Calculated properties

PET-OMat-S (machine-learned potential) predicts that neutral V(C) (site 3 of 8) in rhombohedral TaSiC₂ in R3m, No. 160 (48-atom simulation cell, with respect to the elemental phases) has a formation energy E_f of 2.32 eV. HSE06 predicts that Lu substituting for Ca in CaZnHf2N4 in Cmcm (1 in 4) has a calculated largest eigenvalue gap in the neighborhood of the Fermi level of 1.141 eV and a calculated occupied-unoccupied gap of 0.000 eV. HISS predicts that a (110) slab of orthorhombic ScInMnSe₃ (scandium indium manganese selenide) in Cmcm, No. 63 (film 7.4 angstroms in thickness) (remark: not the ground state) has a largest single-site spin moment (m_max) of 4.396 Bohr magnetons. r²SCAN+rVV10 gives Pt2Se3Te in P2/m a V/N of 22.1 Å3/atom. mBEEF predicts that tetragonal intermetallic LaPtPdGa₂(100) surface in P4/nmm, No. 129 (film 4.3 angstroms in thickness) (remark: doubtful: it includes the strain energy of another functional's geometry) has a surface energy σ of 1.10 J m-2. MS-PBEl predicts that Zn(Al) in L12 titanium trialuminide in Pm3̄m, No. 221 (1/24 substitution) (remark: doubtful: it includes the strain energy of another functional's geometry) has a substitution energy of -0.18 eV. PET-OMAD-S (machine-learned potential) predicts that monoclinic Sr₃CaCd₄P₆ (strontium calcium cadmium phosphide) in Cm, No. 8 has a B_0 of 55 GPa. r²SCAN+D3(BJ) predicts that orthorhombic LaHCl₂ in Cmcm, No. 63 (remark: doubtful) has a directional harmonic mean hole mass ⟨1/m_h*⟩⁻¹ of 2.170 m0. LDA gives tetragonal intermetallic Ti₄Fe(100) surface in I4/m, No. 87 (film 10.6 angstroms in thickness) (remark: doubtful: it includes the strain energy of another functional's geometry) a surface energy σ of 2.46 J m-2. PBEsol+DMFT predicts that neutral V(O) (next to 4 Li and 2 Ru) in monoclinic Li₃RuO₄ (lithium ruthenium oxide) in P2/c, No. 13 (supercell size: 32 atoms) has a largest lasting magnetic moment of any d shell in the paramagnetic regime of 2.366 Bohr magnetons and a largest equal-time local magnetic moment of any d shell of 2.681 Bohr magnetons. HSE06+D3 gives monoclinic AlInGa₄Te₃S₃ in Cm, No. 8 an average distance d_avg from In to the 4 nearest atoms of 2.736 Å and an average distance d_avg from Al to the 4 nearest atoms of 2.366 Å. HSE06 gives a (100) slab of orthorhombic Pb₂CdS₃ (lead cadmium sulfide) in Imm2, No. 44 (film 10.6 angstroms in thickness) an ionization potential (IP) of 4.74 eV. PET-MAD-S 1.6 (machine-learned potential) predicts that trigonal Mg₆Se₂STe₃ in P31m, No. 157 has a G_VRH of 15.10 GPa, an isotropic Young's modulus in the Voigt–Reuss–Hill (VRH) scheme of 40.45 GPa, a highest zone-center phonon frequency of the computed cell of 330.2 1/cm, a mixing energy relative to Mg₂SeTe and Mg₂STe in the P3m1 structure of -1.145 meV/atom, a Poisson's ratio (Hill) of 0.339 and a polycrystalline P-wave velocity of 4.267 km/s. PBEsol gives Ga(Al) (site 1 of 3) in orthorhombic intermetallic Y₂Au₃Al₄Sn in C222, No. 21 (1/12 substitution) (remark: doubtful: it relaxed to a cell whose proportions differ from the given one's by over 8%) a DOS near E_F (about ±0.4 eV) of 0.315 states/eV per atom. TM gives Ag(Au) (site 2 of 3) in orthorhombic intermetallic La₂Au₄Ga₃Al in C222, No. 21 (1/12 substitution) (remark: doubtful: it includes the strain energy of another functional's geometry) a substitution energy of 0.55 eV. SevenNet-0 (machine-learned potential) gives tetragonal MnCo₂Ge (manganese cobalt germanide) in I4/mmm, No. 139 a B_0 of 176 GPa.